Simulation summary

crystal & space group & system & method & remark & result \\
\hline
4H-SiC & P63mc & Cl on C's site next to N on C's site, 4H polytype, charge +1, spin 1/2, on the hexagonal site of C and the hexagonal site of C, about C1 symmetry, nucleus: Cl with 3 Si at 2.21 to 2.43 Å, part of the defect, 2.43 Å from the atom with the most spin & r2SCAN on HSE06 geometries & the isotropic part lacks core polarization; in a test radical the isotropic part was over 25% off the all-electron value & isotropic hyperfine parameter A$_{iso}$ of chlorine-35 47.0 MHz; A$_{aniso}$(³⁵Cl) (A∥ = A$_{iso}$ + 2A_aniso) 1.84 MHz \\
indium gallium oxide (amorphous, 1 In per 5 Ga) & - & O atom (bonded to 3 Ga; 2.68 Å from the defect) at an O vacancy (charge +2; the missing O was bonded to 3 Ga; nearest metals Ga at 2.0 Å, Ga at 2.0 Å, Ga at 2.3 Å, Ga at 2.8 Å and Ga at 3.0 Å) & LAK on r2SCAN geometries & such values missed their lab check; a learned potential made the glass & ¹⁷O NMR quadrupolar coupling parameter C_Q 5.88 MHz \\
bare Ir(111) & - & ordered monolayer of the phosphonic acid C11H25O3P (R-PO(OH)2 → RPO3H* + ½ H2, R = undecyl) & rev-vdW-DF2 & this kind of calculation missed its lab check & energetically most favorable coverage on a per-molecule basis (out of 3.93, 4.49 and 5.24) 4.49 molecules/nm² \\
bare monoclinic HfO2(-111) & - & intact adsorbed CO, coverage 0.76 per nm² & r2SCAN on r2SCAN+rVV10 geometries & - & adsorbate-induced VL shift vs. the surface before adsorption -0.18 eV \\
gas-phase conversion of Ta(CH$_3$)$_3$Cl$_2$ to Ta(CH$_3$)$_2$BrCl$_2$ via protonolysis by HBr with release of CH$_4$ & - & - & r2SCAN-D4//ωB97X-D3(BJ) & the same calculation in ωB97M-V missed its lab check on activation energies & ΔH‡ (298 K, singlet path, vs. separated reactants) 13.5 kJ mol⁻¹ \\
the reaction CH3Br* → CH3* + Br* on Si-terminated Mo5Si3(110) & - & - & harmonic transition-state theory on RPBE//rev-vdW-DF2 & the reactant is unbound in this method, so this means little & 200 °C forward rate constant, log10(k/s⁻¹) 11.5; 300 °C forward rate constant, log10(k/s⁻¹) 12.0; 400 °C forward rate constant, log10(k/s⁻¹) 12.3 \\
clean InN(0001)-2×2 with In adatoms & - & reaction CH4(g) → CH3* + H* (dissociative adsorption; CH3 goes to the In rest atom and H to the In adatom) at an adatom and the nearest rest atom (bare In and bare In), 1.30 nm² cell & r2SCAN+rVV10 & its electronic state is in doubt; the path was followed in a higher electronic state & formed C-In bond length in the final state (FS) 2.18 angstrom; formed H-In bond length in the final state (FS) 2.04 angstrom \\
gallium zinc oxide (amorphous, 1 Ga per 1 Zn) & - & Ga atom (bonded to 4 O at 1.80 to 1.89 Å), pristine structure from quench run 8 & r2SCAN & such values missed their lab check; a learned potential made the glass & ⁷¹Ga quadrupolar coupling constant C_Q -16.9 MHz; quadrupole asymmetry parameter η 0.62 \\
monoclinic ZrO$_2$ & P2$_1$/c & W interstitial defect ($\mathrm{W_{i}}$) & DD-RSH-CAM & - & distance between W and its nearest neighbor O in the -2 charge state 2.08 angstrom \\
amorphous In-Ga-Zn oxide (In:Ga:Zn = 2:1:2) & - & Ga atom (bonded to 5 O; 3.99 Å from the defect) at an O vacancy holding one H (charge +1; as H on metal; the missing O was bonded to 1 In and 3 Zn; nearest metals Zn at 1.9 Å, Zn at 2.3 Å, Zn at 2.5 Å, In at 2.8 Å and Zn at 3.8 Å) & LAK on r2SCAN geometries & such values missed their lab check; a learned potential made the glass; the sign means little, as η is near 1 & ⁷¹Ga quadrupolar coupling constant C_Q 16.1 MHz \\
amorphous SiO$_2$ surface with 4.1 fluorine atoms per square nanometer & - & etch step (*O)SiF3 + HCl(g) → *OH + SiClF3(g) (HCl breaking the last Si-O back bond; once the site has reacted with 2 HF), initial d(Si-F) = 1.56, 1.57, 1.57 Å and d(Si-O) = 1.60 Å at the reacting Si, 1.60 Å bond broken, cell area 1.45 nm² & r2SCAN+rVV10 & this method missed its lab check on barriers; one patch of a glass that a learned potential made; one site of one small amorphous model; the surface is metastable, as it has a lower form & activation barrier relative to the adsorbed reactants 1.34 eV; E$_{TS}$ (relative to separated reactants) 1.08 eV; transition-state energy relative to the adsorbed products 0.93 eV; overall activation energy (maximum energy rise from any state to any later state, desorption included) 1.34 eV \\
TiN(111) slab capped by a complete O plane in place of the next N plane, with one O–H bond per three capping O atoms & - & C atom (in C12H35HfN4; bonded to 3 H and N; one of 4 alike) of reacted Hf(NEtMe)4 (turned into C12H35HfN4 (with H3 from the slab, on O)), adsorbed at a surface density of 0.62 × 10¹⁴ per cm² & PBEsol ΔSCF on r2SCAN+rVV10 geometries & its lab check passed, but had no case like this; an idealized termination; other products may be lower; the hole is probably overscreened in this small cell & BE(C 1s) relative to the Fermi edge with single-line experimental calibration 286.87 eV \\
pre-reaction complex of the gas-phase insertion MoCl$_5$ + SiHCl → Mo(SiHCl$_2$)Cl$_4$ & - & calculated as a doublet & PBE0-D3(BJ)//ωB97X-D3(BJ) & not checked against measurements & ΔH_298 with respect to the isolated reactants -138.3 kJ mol⁻¹ \\
V_N near the interfaces of Si$_3$N$_4$ on polar-terminated Al$_{0.25}$Ga$_{0.75}$N & - & 1.4 Å from interface 1 on the Al$_{0.25}$Ga$_{0.75}$N side, metal-face Al$_{0.25}$Ga$_{0.75}$N(0001) in contact with Si$_3$N$_4$ & HISS & one site in one model; shallow levels aren't counted & lowest-energy charge state with the Fermi level at the Al$_{0.25}$Ga$_{0.75}$N valence band edge 3 e; thermodynamically stable charge state at E$_F$ = E$_{CBM}$ in Al$_{0.25}$Ga$_{0.75}$N -1 e \\
adlayer of CuCp on Al/Cu-terminated θ-CuAl2(101) & - & 1.88 nm² surface supercell & RPBE//rev-vdW-DF2 & not checked against measurements; at best metastable in rev-vdW-DF2 & mean formation energy per adsorbate at 1.6 per nm², against Cu(s), CH$_4$(g) and H$_2$(g) 6.59 eV; mean formation energy per adsorbate at 2.1 per nm², against Cu(s), CH$_4$(g) and H$_2$(g) 6.58 eV; mean formation energy per adsorbate at 3.7 per nm², against Cu(s), CH$_4$(g) and H$_2$(g) 7.00 eV \\
SiH3 adsorbed on Si-terminated Mo3Si(110) precovered with 3.7 N(CH3)2 per nm² & - & 1.35 nm² cell & RPBE//rev-vdW-DF2 & the same calculation in rev-vdW-DF2 missed its lab check on clean surfaces; the layer rearranges into a higher form than its reference, and a lower one may exist; the search may have missed a lower arrangement of the layer & formation energy with SiH$_4$(g) and H$_2$(g) as reference states 0.22 eV; coverage-induced change in adsorption energy from the clean surface (positive if weaker) 0.90 eV \\
Mo-doped Ru(0001)/bilayer graphene coincidence interface & - & a single solute atom per 0.82 nm², 13:16 in-plane cell ratio, misoriented by 13.9°, graphene strained -1%/-1% & RPBE+D4 & the same calculation in r2SCAN missed its lab check; an idealized interface, with no sites tried inside the graphene; its dispersion energy is unsure; its electronic state is unsure & Rice-Wang strengthening energy per solute atom (negative if embrittling) with the solute on the graphene fracture surface 6.54 eV \\
subsurface interstitial O under the Sc-terminated ScSi(010) surface & - & axes c < a < b, the most weakly bound atom of an adsorbed layer of 10.3 O atoms/nm² (6 per cell), with the others left on the surface, most stable site up to 2.15 Å deep & rev-vdW-DF2 & a whole plane shifted sideways, so it may depend on the slab's size; metastable, as a structure with another adatom moved lies lower & largest atomic displacement in the host lattice caused by all the cell's oxygen atoms together 1.30 angstrom; host-lattice strain energy per cell due to all O atoms 3.92 eV \\
the aqueous cleavage of the Ge-Si bond of GeH2(SiH3)-SiH3 (a cluster model of SiGe) by HF2⁻ & - & 2 further explicit waters, etchant at 1 mol/L, direct path with no adduct & DLPNO-CCSD(T)/CBS//B3LYP-D4 plus ωB97M-V/SMD solvation & this method missed its lab check; the change with temperature is unreliable; ωB97M-V's barriers for Ge and SiGe are far above those from measured etch rates & log10 of the per-bond transition state theory rate in s⁻¹ at 80 °C in 1 M etchant -14.0 \\
H interstitial in amorphous In-Hf-Zn-O (In:Hf:Zn = 3:1:2) & - & 145-atom model no. 3 & r2SCAN + transition-state theory & a learned potential made the glass; the activation energy is too high, to judge by measurements on In-Ga-Zn oxides & log10 D (cm²/s) at 100 °C, E$_F$ at the CBM, with trapping in charge state -1 -17.9; log10 D (cm²/s) at 200 °C, E$_F$ at the CBM, with trapping in charge state -1 -14.5; log10 D (cm²/s) at 300 °C, E$_F$ at the CBM, with trapping in charge state -1 -12.3; log10 D (cm²/s) at 400 °C, E$_F$ at the CBM, with trapping in charge state -1 -10.8 \\
Σ3 (111)[1$\bar{1}$0] symmetric tilt GB of CsCl-prototype RuAl & - & tension ⊥ GB, T = 0 K, fixed lateral cell, 28-site bicrystal, min. width 4.2 Å, GB–GB distance 12 Å, E$_{cut}$ 450 eV, ε vs. clean bicrystal length, tension > 0 & PBEsol & not fully relaxed & tensile stress at 19.5% strain 19.6 GPa; tensile stress at 21% strain 18.8 GPa \\
tetragonal SrTiO$_3$ & I4/mcm & Mg-H pair ($\mathrm{Mg_{Ti}}$–$\mathrm{H_{i}}$), charge -1, atom: Mg with 6 O at 1.95 to 2.08 Å and 1 H at 1.98 Å, part of the defect & r2SCAN & - & Mg Bader charge q (ground state) 1.67 e \\
AlN & - & Mg-Zr pair (MgAl–ZrAl), net charge 0 e & r2SCAN & such values missed their lab check & initial-state N 1s BE shift vs. pristine bulk (one atom, 1.3 Å from defect center) -0.12 eV; initial-state N 1s BE shift vs. pristine bulk (one atom, 2.0 Å from defect center) -0.16 eV; initial-state N 1s core-level binding-energy shift relative to the perfect crystal, averaged over 2 atoms 2.7 Å from the defect center 0.23 eV; initial-state N 1s core-level binding-energy shift relative to the perfect crystal, averaged over 2 atoms 3.1 Å from the defect center -0.79 eV; initial-state N 1s BE shift vs. pristine bulk (one atom, 3.5 Å from defect center) 0.42 eV; initial-state N 1s BE shift vs. pristine bulk (one atom, 4.3 Å from defect center) 0.08 eV \\
the gas-phase dissociation Co(CO)2(NO)(NMe3) → Co(CO)(NO)(NMe3) + CO & - & - & PBE0-D3(BJ)//ωB97X-D3(BJ) & not checked against measurements & bond strength (BDE, 0 K) 1.30 eV \\
VN & P$\bar{6}$m2 & substitutional Mg on the vanadium site ($\mathrm{Mg_{V}}$) & RPBE on r2SCAN geometries & not checked against measurements; a structure wasn't relaxed in its final electronic state & solution energy of Mg relative to bulk Mg and bulk V 2.98 eV \\
aqueous reaction of HF$_2$⁻ and NH$_4$⁺ with Si(NH$_2$)$_2$(OH)-NH$_2$ (a model cluster for Si3N4) that breaks the Si–N bond & - & 1 M pre-complexed etchant, +3 explicit H2O, associative route & LC-ωPBE-D3(BJ)/SMD//B3LYP-D4 & this method missed its lab check; the change with temperature is unreliable; ωB97M-V's Si-N barriers are far below those from measured etch rates & log₁₀(k$_{TST}$/s⁻¹) per bond (80 °C, [preassociated etchant] = 1 M) 8.2 \\
the reaction Ru(CH2CHCHCH2)(CO)3* → Ru(CH2CHCHCH2)(CO)2* + CO* on Ru(0001) precovered with 7.5 NH per nm² & - & 1.59 nm² cell & r2SCAN+rVV10//rev-vdW-DF2 & the same calculation in rev-vdW-DF2 missed its lab check on clean surfaces' barriers; the layer has a lower arrangement that the search missed & E$_a$,app (from the gas-phase reactant) -3.23 eV \\
isolated Ti adatom at a close-packed step edge of Ta(110) & - & - & RPBE & functionals disagree on its spin & step attachment energy at the ascending step edge, relative to the terrace (negative if bound to the step) -0.899 eV \\
adsorbed CH$_3$OH splitting into adsorbed CH$_3$ and OH on Mo(110) predosed with 2.3 (EtCp) per nm² & - & 1.75 nm² surface supercell & harmonic transition-state theory on optB88-vdW//rev-vdW-DF2 & the same calculation in rev-vdW-DF2 missed its lab check on clean surfaces' barriers & 200 °C forward rate constant, log10(k/s⁻¹) 2.3; 300 °C forward rate constant, log10(k/s⁻¹) 4.1; 400 °C forward rate constant, log10(k/s⁻¹) 5.3; log10 k$_b$ (s⁻¹ per site, unit coverages) at 300 °C -11.3; log10 of the reactive sticking coefficient at 300 °C, neglecting site blocking by the layer -7.1 \\
amorphous La2Si2O7 & - & one He atom & r2SCAN+rVV10 & not checked against measurements; a learned potential made the glass & solution energy E$_{sol}$ at the lowest-energy site (gas-phase reference, negative = bound, median over 5 simulation cells) 0.02 eV; median of the minimum-energy-site solution energies of 5 cells (ZPVE included, free gas as reference, negative means bound) 0.06 eV \\
mono-H-terminated diamond(100)-(2×1) with one H per dimer atom & - & etch step (*C)2(*CH)CH + HF(g) → (*C)2(*CH)CF + H2(g) (HF replacing H), 1.01 nm² supercell & r2SCAN+rVV10 & - & C-F distance at the transition state (a bond that the reaction forms) 2.45 Å; H-H distance at the transition state (a bond that the reaction forms) 0.85 Å; fluorine–hydrogen separation in the transition state for the bond that breaks 1.37 angstrom; carbon–hydrogen separation in the transition state for the bond that breaks 2.33 angstrom; lower bound on the magnitude of the TS imaginary frequency 930 cm^-1 \\
GaN & - & substitutional Nb on the Ga site (NbGa), net charge +1, 1 unpaired e⁻, 1E20 defects/cc, free-carrier scattering omitted & PBEsol (partly with r2SCAN force constants) + T-matrix and Boltzmann transport & the same calculation in r2SCAN missed its lab check on dopants that give free carriers; leaves out scattering by the defect's spin or reorientation; from a small supercell, whose images affect the defect strongly; sensitive to a small gap between the defect's levels & average defect scattering rate of 1 THz phonons from mass contrast alone 0.0056 ns⁻¹; average defect scattering rate of 1.5 THz phonons from mass contrast alone 0.031 ns⁻¹; average defect scattering rate of 2 THz phonons from mass contrast alone 0.11 ns⁻¹; average defect scattering rate of 3 THz phonons from mass contrast alone 0.86 ns⁻¹; average defect scattering rate of 4 THz phonons from mass contrast alone 7.2 ns⁻¹; average defect scattering rate of 6 THz phonons from mass contrast alone 8.4 ns⁻¹ \\